MnFeNi<sub>6</sub> in P4/mmm, +1.6% biaxial strain in the (001) plane | r2SCAN | magnetization M: 1.37 Bohr magnetons per atom
Y<sub>3</sub>AlN<sub>4</sub> in P-43m | HSE06 | calculated E<sub>g</sub> (direct): 1.721 eV
Cd<sub>6</sub>S<sub>3</sub>Se<sub>2</sub>Te in Cm | r2SCAN (remark: doubtful: it includes the strain energy of another functional's geometry) | heat of formation: -0.72 eV/atom
Zn<sub>3</sub>InGaO<sub>6</sub> in R3m, at 10 GPa | PBE | relative change in volume ΔV/V<sub>0</sub>: -5.856 %